Calculated properties

a-SiO2 with a free-OH surface coverage of 1.4 groups/nm², etch step (*O)2Si(OH)2 + H2O(g) → (*O)Si(OH)3 + *OH (H2O breaking the Si-O back bond, with a neighbouring group of the surface as the proton's relay; once the site has reacted with 1 H2O), at the Si that starts bonded to O at 1.61, O at 1.62, O at 1.63 and O at 1.63 Å, whose 1.63 Å bond breaks, 1.45 nm² cell by HSE06-D3(BJ)//r2SCAN+rVV10 (remark: not checked against measurements; one patch of a glass that a learned potential made; one site of one small amorphous model; the surface is metastable, as it has a lower form) -> reactant adsorption energy (negative if bound) -0.58 eV, product energy relative to the separated reactants -0.19 eV, E(product) − E(separated reactants) at the best site found -0.42 eV
β-Si3N4(0001) with 6.0 NH2 and 6.0 NH per nm², reaction N-H* + AlH3(NEtMe2) → N-AlH2(NEtMe2)* + H2 (first ligand exchange), 1.50 nm² cell by HSE06-D3(BJ)//r2SCAN+rVV10 with a ωB97M-V cluster correction (remark: not checked against measurements) -> reactant adsorption energy (negative if bound) -0.89 eV, reaction energy after byproduct desorption, relative to the separated reactants -1.14 eV, reaction energy ΔE from non-interacting reactants to adsorbed products, desorption not included -0.90 eV
bare Si(100)-p(2×2) with buckled dimers, reaction GaEt3 → GaEt2* + Et* (dissociative adsorption), 1.18 nm² cell by r2SCAN+rVV10 (remark: not checked against measurements) -> reactant adsorption energy (negative if bound) -1.35 eV, reaction energy ΔE (separated reactants → product) -3.18 eV, E_product − E_separated reactants at the lowest-energy site found -3.34 eV
fivefold site on the (100) surface of ScF3, ligand transfer F* + SnCl4 → Cl* + SnFCl3, which hands Cl to a top Sc atom (originally bonded to 5 F), 1.62 nm² cell by HSE06-D3(BJ)//r2SCAN+rVV10 (remark: not checked against measurements) -> adsorption energy before reaction (negative if bound) -1.36 eV, reaction energy ΔE = E(separated products) − E(separated reactants) 0.47 eV
chlorinated alpha-Al2O3(0001), terminal Cl at 5.1 per nm² and bridging OH at 5.1 per nm², reaction O-H* + AlCl3 → O-AlCl2* + HCl (first ligand exchange), 1.37 nm² cell by RPBE//r2SCAN+rVV10 (remark: not checked against measurements) -> reactant adsorption energy (negative if bound) 0.65 eV, reaction energy after byproduct desorption, relative to the separated reactants 1.38 eV, reaction energy ΔE from non-interacting reactants to adsorbed products, desorption not included 1.39 eV, ΔE for desorption of the volatile product -0.02 eV
Ge(111) with a single hydrogen atom chemisorbed on each first-layer germanium atom, etch step (*Ge)Ge(OH)3 + H2O(g) → *GeH + Ge(OH)4(g) (H2O breaking the last Ge-Ge back bond; once the site has reacted with 2 H2O), 1.25 nm² cell by r2SCAN+rVV10 (remark: not checked against measurements) -> reactant adsorption energy (negative if bound) -0.51 eV
a-GaF3, ligand transfer F* + Si(CH3)4 → CH3* + SiF(CH3)3, which hands CH3 to a top Ga atom (originally bonded to 5 F), 1.39 nm² cell by r2SCAN+rVV10 (remark: not checked against measurements; one site of one small amorphous model) -> adsorption energy before reaction (negative if bound) -0.53 eV, final-state energy before desorption, relative to the separated reactants -1.01 eV, energy of reaction from isolated reactants to desorbed products, with the surface in its most stable structure found -1.27 eV
bare wurtzite ZnO(10-10), reaction AlCl3 → AlCl2* + Cl* (dissociative adsorption), 1.34 nm² cell by HSE06-D3(BJ)//r2SCAN+rVV10 (remark: not checked against measurements) -> reactant adsorption energy (negative if bound) -3.87 eV, reaction energy ΔE (separated reactants → product) -3.81 eV, E_product − E_separated reactants at the lowest-energy site found -4.02 eV